Computed values

| Crystal | Symmetry | System | Functional | Remark | Result | lab value |
|---|---|---|---|---|---|---|
| PI4Cl3 | P21/m | - | HSE06 | - | calculated lowest direct bandgap 2.36 eV | - |
| Mg2Cr(PO4)2 | No. 14 | - | r²SCAN+U | the magnetic order is undecided | net magnetization 0.31 Bohr magnetons per atom | - |
| orthorhombic BaF2 | - | - | DD-r²SCANH with spin-orbit coupling | - | calculated band gap 11.91 eV | BaF2 (cubic fluorite, Fm-3m): band gap = 11.0 eV |
| VCoB8 | P2/m | - | PBE | - | average volume per atom 7.5 Å³/atom | - |
| La5SbSe4 | No. 139 | - | PBE | - | net magnetization 0.00 Bohr magnetons per atom | - |
| BaIr2Zn2B | No. 123 | - | r²SCAN | - | formation energy -0.46 eV/atom | - |
| Ni3S2 | No. 155 | - | r²SCAN | - | bulk modulus B 139 GPa | - |
| NaPaN2 | No. 141 | no spin | r²SCAN | - | formation energy -1.42 eV/atom | - |
| MnPdGa4 | No. 139 | - | r²SCAN | - | formation energy -0.23 eV/atom | - |
| Sb | P6/mmm | - | PBE | - | net magnetization 0.00 Bohr magnetons per atom | - |
| ThRu3C | Pm-3m | no spin | r²SCAN | - | average volume per atom 14.9 Å³/atom | - |
| CaNiIn3 | No. 51 | - | r²SCAN | - | calculated density 6.70 g cm⁻³; energy relative to competing phases 40 meV/atom; cohesive energy 3.19 eV/atom; electronic DOS g(EF) 0.40 per eV per atom | - |
| PBr3 | No. 62 | - | PBE+D3 | - | calculated density 3.48 g cm⁻³ | density = 3.47 g/cm³ (from unit cell) |
| CrPS | Pmn21 | - | r²SCAN | - | calculated density 3.82 g cm⁻³; energy relative to competing phases 84 meV/atom; cohesive energy 3.93 eV/atom | - |
| PbF2 | No. 129 | - | HSE06 | - | calculated band gap 5.34 eV | PbF2 (phase not stated): band gap = 5.8 eV (300 K) |
| ScPtSi | No. 189 | compare: structure | PBE | - | volume per atom (PBE) 16.43 Å³/atom; formation energy (DFT-PBE) -1.147 eV/atom | - |